Task: estimate the r²SCAN result for MgNb₂Rh₃ in P4/mmm (remark: without LO-TO splitting).
Answer: top optical phonon 296 cm⁻¹

Q: What does r2SCAN+D3(BJ) give for Ga₂TeS in P6₃mc (at 1 GPa) (remark: without LO-TO splitting)?
A: The top optical phonon is 319 cm⁻¹.

Task: estimate the rVV10 result for BiInSb₂S₆ in Cm (at 4 GPa) (remark: without LO-TO splitting).
Answer: top optical phonon 292 cm⁻¹

Q: What does HSE give for MoV in Pm-3m (remark: without LO-TO splitting)?
A: The top optical phonon is 308 cm⁻¹.

Task: estimate the r²SCAN result for TaTe4 in P4/mcc (+0.8% uniaxial strain along [001]) (remark: without LO-TO splitting).
Answer: top optical phonon 176 cm⁻¹

Q: What does GGA-PBEsol give for Zr₃NbPd₈ in C2/m (remark: without LO-TO splitting)?
A: The top optical phonon is 205 cm⁻¹.

Q: What does HSE give for Ti₂AgCuGa₂ in P-6m2 (at 12 GPa) (remark: without LO-TO splitting)?
A: The top optical phonon is 304 cm⁻¹.

Task: estimate the HSE result for LuCuSnS3 in P21/m (remark: without LO-TO splitting).
Answer: top optical phonon 303 cm⁻¹